First-principles data

## hexagonal Y-Rh-Zn compound YRh2Zn3 in No. 191, aluminum-for-zinc substitution, substitution level 1/18
WC results
average DOS within approximately ±0.4 eV of the Fermi level: 0.646 states/eV per atom

## Cr3Si-type Nb3Rh, lead-for-rhodium substitution, substitution level 1/8
r2SCAN results
average DOS within approximately ±0.4 eV of the Fermi level: 0.884 states/eV per atom

## trigonal K3Ta2PbO9 (potassium tantalum lead oxide) in No. 164, neutral potassium vacancy (site 2 of 2), 30-atom simulation cell
LDA results
average DOS within approximately ±0.4 eV of the Fermi level: 0.511 states/eV per atom

## tetragonal As1 Cl1 Nb1 O5 Rb1 in No. 129, (100) facet, 13.4 Å thick
HSE03 results
ionization energy: 8.32 eV

## monoclinic ordered Cd0.25Zn0.75S0.75Se0.25 in No. 8, (010) facet, 3.9 Å thick
N12-SX results
EA: 2.80 eV

## Zr2Ti3NbN6 in P3m1, neutral Nb-on-Zr antisite (site 2 of 2), 48-atom cell
r2SCAN results
remark: doubtful: the cells may differ in a second way, such as a distortion that only some of them made, so their differences needn't come from the stated change
average DOS within approximately ±0.4 eV of the Fermi level: 0.387 states/eV per atom

## orthorhombic BaMgY2O5 (barium magnesium yttrium oxide) in No. 71
PBEsol results
low-frequency dielectric constant: 25.8

## tetragonal N2 Te1 U2 in No. 139, (101) facet, 11.0 Å thick
BLYP results
workfunction: 2.03 eV

## TiVInC in P63mc, (11-20) surface, 7.6 Å film
r2SCAN+rVV10 results
γ_surf: 2.51 J m-2

## rhombohedral Li4ZnN2 (lithium zinc nitride) in No. 166, neutral interstitial oxygen atom, 28-site supercell, all Δμ = 0 relative to the elemental phases
PBEsol+D3(BJ) results
remark: doubtful: it includes the strain energy of another functional's geometry
E_f: -1.16 eV

## monoclinic Cu1 Ge2 P3 in No. 9, (010) facet, 17.0 Å thick
HSEsol results
EA: 4.81 eV

## monoclinic Al4 As3 N1 in No. 5, neutral aluminum vacancy (next to 4 As), 48-site supercell, all Δμ = 0 relative to the elemental phases
PBEsol results
E_f: 2.05 eV

## orthorhombic TiVO4 (titanium vanadium oxide) in No. 26
HSE06 results
theoretical electronic gap between occupied and empty levels: 2.195 eV
largest local spin magnetic moment μ_spin: 0.806 Bohr magnetons

## orthorhombic Pt-Ag compound Pt5Ag3 in No. 65
HSE06 results
average DOS within approximately ±0.4 eV of the Fermi level: 0.583 states/eV per atom

## monoclinic Ba4AgGe (barium silver germanide) in No. 15, (001) facet, 12.3 Å thick
HISS results
theoretical band-gap energy: 0.00 eV

## trigonal Cd1 Se4 Te2 Zn5 in No. 157
PBEsol results
shear modulus (VRH average): 23.85 GPa
Hill-averaged Young's modulus: 62.81 GPa
c11: 90.91 GPa
c12: 44.11 GPa
c13: 34.14 GPa
c33: 108.5 GPa

## hexagonal Mg-Cu-Ga compound MgCu3Ga2 in No. 194
PBEsol results
average DOS within approximately ±0.4 eV of the Fermi level: 0.285 states/eV per atom

## Ag2TeI6, Sb substituting for Te in a sheet, 1 in 4
r2SCAN results
unit-cell parameter a: 7.444 Å
thickness between the outermost atoms: 3.539 Å
average distance from the dopant site to its 6 nearest neighbors: 3.030 Å
relative variation of the area per atom: -0.838 %

## hexagonal Ti-Ni-Al compound Ti2NiAl3 in No. 194
EAM (force field) results
remark: doubtful: it relaxed to a cell whose proportions differ from the given one's by over 8%
c44: 22.62 GPa
ν_VRH: 0.374
aggregate compressional wave velocity VP: 5.459 km/s
transverse wave speed cT in a polycrystalline solid: 2.452 km/s
θD from elastic constants: 327.0 K

## orthorhombic Hf-Rh-Al compound HfRh6Al5 in No. 65
r2SCAN results
V/N: 13.9 Å3/atom

## tetragonal W-Pt compound WPt4 in No. 87, (110) facet, 4.4 Å thick
PBEsol results
γ_surf: 2.57 J m-2

## monoclinic ordered Cs1.5Rb0.5CuAs in No. 6, barium-for-rubidium substitution, substitution level 1/4
WC results
theoretical largest gap near EF: 0.655 eV
theoretical electronic gap between occupied and empty levels: 0.000 eV

## tetragonal RbKCdO2 (rubidium potassium cadmium oxide) in No. 107, (110) facet, 11.3 Å thick
LDA results
EA: 2.36 eV

## Sc3TiFe8 in R3m
r2SCAN results
remark: doubtful
unit-cell parameter a: 4.947 Å
lattice parameter c: 24.24 Å

## tetragonal Mn-Pd-Ga compound MnPd2Ga in No. 123, neutral gallium-on-palladium antisite defect, 32-site supercell, all Δμ = 0 relative to the elemental phases
PBEsol results
E_f: 0.68 eV

## cubic Zr-Rh-Ni-In compound ZrRhNiIn in No. 216, silver-for-indium substitution, substitution level 1/8
HISS results
average DOS within approximately ±0.4 eV of the Fermi level: 0.548 states/eV per atom

## orthorhombic Sr3In2P4 (strontium indium phosphide) in No. 58, (001) facet, 8.6 Å thick
HSE06 results
theoretical band-gap energy: 1.40 eV

## tetragonal ordered Cd0.5Hg0.5S in No. 115, (100) facet, 18.6 Å thick
HSE06 results
EA: 4.76 eV

## trigonal ordered AlP0.5As0.25Sb0.25 in No. 156
HSE06 results
unit-cell parameter a: 4.017 Å
lattice parameter c: 13.25 Å
crystal density: 3.288 g/cc
average distance from each atom to its closest neighbor: 2.431 Å
smallest interatomic separation: 2.383 Å

## triclinic CoNiPt2Se8 (cobalt nickel platinum selenide) in No. 1
SOGGA results
remark: doubtful: it includes the strain energy of another functional's geometry
mixing enthalpy with respect to P1 CoPtSe4 and P1 NiPtSe4: -3.711 meV atom⁻¹

## trirutile MgBi2O6, hafnium-for-bismuth substitution, substitution level 1/8
r2SCAN results
remark: doubtful
average distance from the dopant site to its 6 nearest neighbors: 2.086 Å

## C15 NbCo2 in Fd-3m, W substituting for Nb, 1 in 8
HSE06 results
average DOS within approximately ±0.4 eV of the Fermi level: 0.832 states/eV per atom